DFT results

compound, case, functional, remark, result
gas-phase reaction MoCp2 + HOSiH2OSiH2OH → MoH(OSiH2OSiH2OH)Cp2, second reactant: a molecular model of a pair of neighbouring silanols; surface modeled: silica, PW6B95-D3(BJ)//ωB97X-D3(BJ), "not checked against measurements; a proton relay through the neighboring OH wasn't searched, and can be far lower", "activation enthalpy at 298 K (from separated reactants, triplet path) 61.0 kJ/mol"
gas-phase reaction Zr(NiPr2)(OMe)3 → ZrH(OMe)3 + iPrN=CMe2, -, ωB97M(2)//PBE0-D3(BJ), not checked against measurements; the saddle lies below the separated products, activation enthalpy at 298 K (one step) 153.7 kJ/mol